Simulation summary

## electron-impact fragmentation of TiF₂(OH) gas into the cation TiF(OH)⁺ and the atomic anion F⁻
r2SCAN-D4//ωB97X-D3(BJ) results
remark: not checked against measurements
thermochemical threshold energy at 0 K: 10.48 eV

## SiCl₄ adsorbed on hydroxylated monoclinic ZrO₂(1̄11), with 2.3 terminal OH, 2.3 bridging OH and 2.3 H₂O per nm², molecularly adsorbed at 0.75 per nm²
r2SCAN+rVV10 results
remark: not checked against measurements; at best metastable, as a reacted form is lower in r2SCAN+rVV10; a bond of the surface opens
adsorption energy (negative if bound): -1.54 eV

## α-quartz SiO2(0001) with 9.7 geminal silanols per nm², etch step (*O)SiF3 + HF(g) → *OH + SiF4(g) (HF breaking the last Si-O back bond, with a neighbouring group of the surface as the proton's relay; once the site has reacted with 1 HF), 1.44 nm² cell
rev-vdW-DF2//r2SCAN+rVV10 results
remark: not checked against measurements
adsorption energy before reaction (negative if bound): -0.55 eV
reaction energy (from the separated reactants to the separated products): -0.38 eV
reaction energy (from the separated reactants to the adsorbed products, before desorption): -0.68 eV
desorption energy of the gaseous product: 0.30 eV

## initially clean Ge(100)-p(2×2) with buckled dimers after adsorption of 7.8 F atoms per nm², surface unit cell of 1.28 nm²
r2SCAN+rVV10 results
remark: a rebuilt layer, which a real surface needn't reach; from a provisional projection
mean F-Ge ICOHP (added F bonded to 1 Ge): -7.32 eV
mean F-Ge bond order ICOBI (added F bonded to 1 Ge): 0.72

## two-atom system of uncharged He and Ge in free space, lowest-energy electronic solution found, head-on encounter, energy as ECM
scalar-relativistic r2SCAN results
remark: not checked against measurements
distance of closest approach (at 1 eV): 1.601 Å
distance of closest approach (at 3 eV): 1.323 Å
distance of closest approach (at 10 eV): 1.048 Å
distance of closest approach (at 30 eV): 0.818 Å
distance of closest approach (at 100 eV): 0.579 Å
distance of closest approach (at 300 eV): 0.3809 Å

## wurtzite GaN with In on 33.3% of the cation sites, stress-free, one quasi-random Ga32In16N48 cell, single domain
DFT-LDA results
remark: not checked against measurements
piezoelectric constant e33: 0.98 C/m²
piezoelectric constant e31: -0.53 C/m²
piezoelectric constant e15: -0.37 C/m²
piezoelectric constant e31,f of a clamped film: -0.83 C/m²

## Ru_i in amorphous LaAlO₃, charge state 0, averaged over the lowest-energy site in each cell
DD-PBE0 on r2SCAN geometries results
remark: not checked against measurements; a learned potential made the glass
solution energy (against a free Ru atom): -1.86 eV

## a-GaZnO (Ga:Zn = 1:1), Zn atom (bonded to 4 O at 1.91 to 2.06 Å), defect-free, melt-quenched sample 2
HSE06 on r2SCAN geometries results
remark: such values missed their lab check; a learned potential made the glass; the sign means little, as η is near 1
quadrupole coupling C_Q of ⁶⁷Zn: -22.0 MHz

## amorphous 4:2:3 indium-gallium-zinc oxide, In atom (with a share of the trapped electrons; neighbours O at 2.06, 2.24 and 2.29 Å; H at 2.13 Å; nearest metal In at 2.75 Å; 1.7 Å from the defect) at an O vacancy holding one H (charge -1; as H on metal; the missing O was bonded to 3 In; nearest metals In at 1.7 Å, In at 2.1 Å, In at 2.3 Å, Ga at 3.0 Å and Zn at 3.1 Å)
HSE06 on r2SCAN geometries results
remark: such values missed their lab check, which had only other elements; a learned potential made the glass; it may ionize in a larger cell; metals trap two of the electrons, and in HSE06 such forms are almost never as stable as charge +1
quadrupole coupling C_Q of ¹¹⁵In: -338 MHz
field-gradient asymmetry η: 0.55

## clean TiN(100), pentakis(dimethylamido)tantalum adsorbed, A = 1.16 nm², P = 10 Pa
transition-state theory on r2SCAN+rVV10 results
remark: not checked against measurements; crowded by its periodic images
log10 of the equilibrium fractional coverage by the intact molecule, ignoring reactions (250 °C): -1.7

## perovskite SrTiO₃ with 1 Y and 1 Nb both substituting for Ti per 8 formula units, minimum-energy configuration among those sampled, fully optimized, P1 symmetry, a ≤ b ≤ c in pseudocubic notation, monodomain, clamped-cell response at 0 K
GGA-PBEsol results
remark: the same calculation in r2SCAN+rVV10 missed its lab check; the field probably drives it into or near another form; the cell is polar, so this may be a frozen ferroelectric's response; omits the quantum motion that keeps real SrTiO3 non-polar
permittivity between fields of ±1 MV/cm (along a): 95.1
polarization induced by 1 MV/cm (along a, in the stiffer sense): 4.28 μC/cm²
energy density stored at 1 MV/cm (along a, in the stiffer sense): 2.02 J/cm³
polarization induced by 1 MV/cm (along a, in the softer sense): 12.38 μC/cm²
energy density stored at 1 MV/cm (along a, in the softer sense): 8.53 J/cm³

## hexagonal Re (space group P6₃/mmc, hexagonal), slip by 1/3[11̄00] on the (0001) plane
PBEsol on r2SCAN geometries results
remark: not checked against measurements
unstable stacking fault energy (relaxed only along the normal): 741 mJ/m²
fault energy after the whole slip (relaxed only along the normal): 220 mJ/m²

## clean Cu(111), reaction Hf(OtBu)4 → C16H35HfO4* + H* (by C-H scission; Hf(OtBu)4 = tetrakis(tert-butoxo)hafnium) at a full inhibitor layer of 3-hexyne (bound by hexyne → C6H9* + ½ H2; 2.7 per nm²), A = 1.48 nm², P = 10 Pa
transition-state theory on r2SCAN+rVV10 results
remark: not checked against measurements; the inhibitors move aside, over an unknown barrier; with estimated vibrations
Arrhenius activation energy of the reaction from the adsorbed state (250 °C): 2.32 eV
log10 of the prefactor of the reaction from the adsorbed state in s⁻¹ (250 °C): 11.6
log10 of the rate constant of the reaction from the adsorbed state in s⁻¹ (250 °C): -10.8
log10 of the reverse rate constant in s⁻¹ (250 °C): 4.0
log10 of the reaction probability per collision (250 °C): -22.6

## amorphous In-Ga-Zn oxide (In:Ga:Zn = 1:1:2), O atom (bonded to 1 In, 1 Ga and 1 Zn; 1.75 Å from the defect) at interstitial H (charge +1; as a hydroxyl; nearest metals Zn at 2.6 Å, In at 2.6 Å, In at 2.8 Å, Zn at 2.8 Å and Ga at 3.0 Å)
r2SCAN meta-GGA results
remark: not checked against measurements; a learned potential made the glass; without the cell's charged background, about 0.2 eV higher per unit of positive charge; with the core hole its sign may differ
initial-state O 1s binding-energy shift (relative to its element's mean in the defect-free film): 0.20 eV
initial-state O 1s binding-energy shift (relative to the same atom without the defect): 0.51 eV

## AlH₂(hexafluoroacetylacetonato) on the (111) surface of rhodium, hfac: hexafluoroacetylacetonate
RPBE//rev-vdW-DF2 results
remark: the same calculation in rev-vdW-DF2 missed its lab check on binding energies; some starts fell apart, so it may be short-lived
harmonic free energy of adsorption at 10 Pa (200 °C): 0.71 eV
harmonic free energy of adsorption at 10 Pa (300 °C): 1.03 eV
harmonic free energy of adsorption at 10 Pa (400 °C): 1.35 eV

## amorphous 3:2:1 indium-gallium-zinc oxide, O atom (bonded to 3 In; to 3 In and 1 Ga without the defect; 3.63 Å from the defect) at an O vacancy (charge +2; the missing O was bonded to 2 In and 1 Ga; nearest metals In at 2.2 Å, Ga at 2.3 Å, In at 2.6 Å, In at 3.0 Å and Ga at 3.4 Å)
LAK on r2SCAN geometries results
remark: such values missed their lab check; a learned potential made the glass; the sign means little, as η is near 1
quadrupole coupling C_Q of ¹⁷O: 4.14 MHz

## pristine anatase TiO₂(101), ordered monolayer of the alcohol C18H38O (R-OH → RO* + H*, R = octadecyl, H* on a surface anion)
r2SCAN+rVV10 on rev-vdW-DF2 geometries results
remark: this kind of calculation missed its lab check; at one density or more, protons moved, so the layer isn't quite the equation's product
packing density with the lowest energy per molecule (out of 2.58, 3.45 and 5.17): 5.17 molecules/nm²

## Ruddlesden-Popper-type Sr₂HfO₄, (001) film coherently strained by +2% in plane, P42/ncm, undistorted RP cell frame with a ≤ b
PBEsol on r2SCAN+rVV10 geometries results
remark: not checked against measurements
mean Born effective charge of Sr along a: 2.35 e
mean Born effective charge of Sr along b: 2.35 e
mean Born effective charge of Sr along c: 2.62 e
mean Born effective charge of Hf along a: 5.58 e
mean Born effective charge of Hf along b: 5.58 e
mean Born effective charge of Hf along c: 4.94 e

## ring-opening reaction of cyclo[CCCH₂CHCCCH₂CH]* to adsorbed CCH₂CHCCCH₂CHC over Ir(111)
harmonic transition-state theory on r2SCAN+rVV10//rev-vdW-DF2 results
remark: the same calculation in rev-vdW-DF2 missed its lab check on barriers
log10 of the forward rate constant in s⁻¹ (200 °C): 0.6
log10 of the forward rate constant in s⁻¹ (300 °C): 2.8
log10 of the forward rate constant in s⁻¹ (400 °C): 4.4
log10 of the backward rate constant in s⁻¹ (300 °C): -4.3

## CdTe (space group F-43m), Li on Cd's site at the intrinsic stacking fault on (111), charge -1
r2SCAN meta-GGA results
remark: not checked against measurements
segregation energy (on the site nearest the fault plane, negative if bound, from the side of the polar fault on which the guest's energy is lower): 0.016 eV
segregation energy (on the lowest site near the fault, negative if bound, from the side of the polar fault on which the guest's energy is lower): 0.003 eV

## a free-standing (110) film of 8 cation layers cut from polar orthorhombic (Pca21) Hf0.5Zr0.5O2, polar axis c, Hf and Zr in alternate planes, with 1 × (3 O replaced by 2 N) on each face per 37 Å² cell
r2SCAN+rVV10 results
remark: not checked against measurements
surface stress along the cell's 5.06 Å edge (positive if tensile): -3.33 N/m
surface stress perpendicular to the cell's 5.06 Å edge (positive if tensile): 3.20 N/m
magnitude of the shear surface stress along the cell's 5.06 Å edge: 0.28 N/m

## 180° ferroelectric domain wall lying in the (101̄0) plane of wurtzite Al₀.₈₃₃Sc₀.₀₈₃Ga₀.₀₈₃N, IDB* boundary (zigzag), random-alloy model with 216 sites, one configuration only
PBEsol on r2SCAN+rVV10 geometries results
remark: not checked against measurements
wall energy: 230 mJ/m²
mean barrier for the wall to move one step, held flat: 478 mJ/m²

## oxygen adatom on oxygen-precovered molybdenum (110) (11.4 × 10¹⁴ preadsorbed atoms/cm²), 1.75 nm² surface supercell
rev-vdW-DF2 results
remark: this method missed its lab check on clean surfaces; the layer rearranges into a lower form than its reference
formation energy (against H2O(g) and H2(g)): -1.02 eV

## 7 at.% F-doped silica glass (SiOF) modeled as Si₃₆F₈O₆₈, reaction Si-F + NH3 → Si-NH2 + HF of one molecule with one Si-F bond, single 1.58 Å bond chosen as typical, d(Si–F) = 1.58 Å and d(Si–O) = 1.60, 1.62, 1.62 Å at the attacked Si, leaving F coordinated to 1 Si
PBE0-D3(BJ) on r2SCAN+rVV10 geometries results
remark: the glass is a bond-switching model
computed gap of the cell at Γ (before the molecule comes): 8.41 eV
computed gap of the cell at Γ (with the molecule beside it, before it reacts): 6.64 eV
computed gap of the cell at Γ (at the transition state): 7.98 eV
computed gap of the cell at Γ (in the product): 6.78 eV

## YNi2Ge2 (space group I4/mmm), r2SCAN structure
r2SCAN + SOC + Boltzmann transport with a constant mean free path results
remark: the same calculation in r2SCAN missed its lab check
apparent carrier density from the size of the mean Hall coefficient at 295 K: 25.2 ×10²² cm⁻³
Hall mobility at 295 K per nm of mean free path: 0.221 cm²/(V s)

## amorphous In-Ga-Zn oxide (In:Ga:Zn = 5:1:6), Zn atom (bonded to 3 O and 1 H; to 4 O without the defect; 1.72 Å from the defect) at an O vacancy holding two H (charge 0; as two H on metals; the missing O was bonded to 1 In, 1 Ga and 1 Zn; nearest metals Zn at 1.9 Å, Ga at 1.9 Å, In at 2.3 Å, Zn at 3.4 Å and Zn at 3.5 Å)
r2SCAN meta-GGA results
remark: such values missed their lab check; a learned potential made the glass
quadrupole coupling C_Q of ⁶⁷Zn: -24.5 MHz
field-gradient asymmetry η: 0.65

## a 6-atom Pt cluster on a free monolayer of MoS2, with one top S in 16 missing, lowest form found, unreacted with the surface
GGA-PBEsol results
remark: the same calculation in r2SCAN+rVV10 missed its lab check; the program warned about an electronic state
binding energy per atom against free atoms (positive if bound): 5.02 eV

## the second transition state in the aqueous cleavage of the Si-O bond of Si(CH3)3-OSi(OH)3 (a cluster model of a silylated oxide or low-k film) by H2O2 (keeping its O-O bond), 3 further explicit waters, etchant at 1 mol/L, associative path; at this point: Si-O breaks and 2 H transfers
ωB97M-V/SMD//B3LYP-D4 results
Si-O Wiberg bond order (bond to the leaving group): 0.38
intrinsic atomic orbital charge on the central Si: 1.50 e
intrinsic atomic orbital charge on the leaving O: -1.01 e

## V_O near the a-SiO₂/a-InGaZnO₄ interface, model 2, 5.4 Å into the amorphous SiO2 from interface 1, total charge 0, reaction: Si-Si + HF → Si-F + H-Si
r2SCAN + transition-state theory with a kT/h prefactor results
remark: one path at one site in one model; not checked against measurements
log10 of the zero-point-corrected forward rate per second (at 125 °C): -10.1
log10 of the zero-point-corrected forward rate per second (at 400 °C): -0.5
log10 of the zero-point-corrected reverse rate per second (at 125 °C): -21.8
log10 of the zero-point-corrected reverse rate per second (at 400 °C): -7.4

## amorphous 1:1:4 indium-gallium-zinc oxide, Ga atom (bonded to 4 O; 3.28 Å from the defect) at interstitial H (charge -1; as H on metal; nearest metals Ga at 1.5 Å, In at 2.3 Å, Zn at 2.5 Å, Zn at 2.5 Å and Zn at 3.1 Å)
LAK on r2SCAN geometries results
remark: such values missed their lab check; a learned potential made the glass; usually not the lowest form at this charge; includes a lasting rearrangement of the glass
quadrupole coupling C_Q of ⁷¹Ga: 10.4 MHz

## fluorite CaF₂, Ca-site vacancy neighboring a F-site vacancy (V_{Ca}–V_{F}), ground-state structure at each charge state q
HSE06 hybrid DFT results
remark: the supercell may bias an open shell's anisotropy; not checked against measurements
lowest principal value of the elastic dipole (positive if it expands the crystal) (charge 0): 0.0 eV
middle principal value of the elastic dipole (positive if it expands the crystal) (charge 0): 3.8 eV
highest principal value of the elastic dipole (positive if it expands the crystal) (charge 0): 5.5 eV

## the reactant complex of the gas-phase reaction Si(OCH3)3(CH2CH2CH3) + Si(O)(OSiH3)2 → Si(OCH3)(OSiH3)2(OSi(OCH3)2(CH2CH2CH3)), singlet; second reactant: a molecular model of a silanone, which is an Si=O; surface modeled: silica
r2SCAN-D4//ωB97X-D3(BJ) results
remark: not checked against measurements
enthalpy at 298 K relative to the separated reactants: -141.7 kJ/mol